Calculated properties

With DFT (r2SCAN), we obtain for an Al<sub>2</sub>Mo<sub>3</sub>C(1 0 0) slab (P4<sub>1</sub>32) (outermost layer a half-occupied layer of MoC, subsurface Al) a surface energy of 2.51 J/m2. With r2SCAN+rVV10, we obtain for a CdC<sub>12</sub>N<sub>2</sub>H<sub>10</sub>Br<sub>2</sub>(1 -1 1) slab (P-1) (outermost layer 2 H, subsurface CdC<sub>12</sub>N<sub>2</sub>H<sub>6</sub>Br<sub>2</sub>) a surface energy of 0.18 J/m2.